First-principles data

Al1 Ga4 In1 P6 [Cm, #8], biaxially strained by +1.5% in the (100) plane, cell otherwise fixed | DFT (PBEsol) | computed direct gap Eg,dir 1.267 eV
Mo1 S7 Te1 W3, two-dimensional (2D) nanosheet, isotropic in-plane strain of +2.4% | PW91 | computed direct gap Eg,dir 1.358 eV
BePr3PTe4 [P-43m] | PET-OMat-S (machine-learned potential) | average volume per atom 33.8 Å³/atom
Cd2STe [P3m1], +1.5% biaxial strain in the (0001) plane | DFT (PBEsol) | unit-cell edge length a 4.402 Å | c 7.034 Å | volumetric mass density 5.407 g cm⁻³ | average nearest-neighbour interatomic distance 2.604 Å | shortest Cd nearest-neighbour distance 2.520 Å | longest Cd–neighbour distance in the first coordination sphere 2.809 Å
In2 Ni4 Rb1 [I4/mcm, #140] | DFT (PBE) | magnetic moment 0.00 μ_B/atom
Ba1 Ca1 O6 Ti2 [P4/mmm, #123], biaxially strained by +4.5% in the (110) plane, cell otherwise fixed | r2SCAN meta-GGA | computed direct gap Eg,dir 2.170 eV
Ag1 Cu1 In4 [I422, #97] | DFT (PBE) | average volume per atom 21.8 Å³/atom
Al1 Bi1 O3 [R3m, #160] | LAK (remark: doubtful: it includes the strain energy of another functional's geometry) | E_f -2.31 eV/atom
Sb2 Se1 Te2, two-dimensional (2D) nanosheet, +3% uniaxial strain along the shortest lattice vector, other dimensions fixed | DFT (PBEsol) | effective mass of electrons 0.10 m_e
C2 Si1 W1 [Pm, #6] | PET-MAD-S 1.6 (machine-learned potential) | Voigt–Reuss–Hill shear modulus 90.43 GPa | E_Hill 240.5 GPa | ν_VRH 0.330 | polycrystalline P-wave velocity 6.483 km/s | vt (polycrystal) 3.266 km/s | θD from elastic constants 482.3 K
Ca2 O6 Ti1 Zr1 [P4/mmm, #123] | r2SCANh | computed Eg 3.67 eV
Li2 Nb1 O6 Ta1 [R-3, #148] | MACE-MPA-0 (machine-learned potential) | Voigt–Reuss–Hill shear modulus 95.43 GPa | E_Hill 233.7 GPa | single-crystal elastic constant C11 266.2 GPa | single-crystal elastic constant C12 56.12 GPa | single-crystal elastic constant C13 94.57 GPa | single-crystal elastic constant C33 250.2 GPa
InGa2AlO6 [R3], +1% biaxial strain in the (0001) plane, other dimensions held | PBE0@PBE | computed Eg 4.44 eV
Co8 Nb1 Ti2 W1 [Pmm2, #25], (010)-plane biaxial strain: +1% | DFT (PBEsol) | average volume per atom 12.0 Å³/atom
PtNiSi2 [Pmn21], +1.5% uniaxial strain along [010] | CHGNet 0.3.0 (machine-learned potential) | elastic strain energy 0.796 meV atom⁻¹ | tension-positive uniaxial stress 1.081 GPa
Cd3SeTe2 [Cm], -0.5% uniaxial strain along [001] | DFT (PBEsol) | elastic strain energy 0.081 meV atom⁻¹ | tension-positive uniaxial stress -0.116 GPa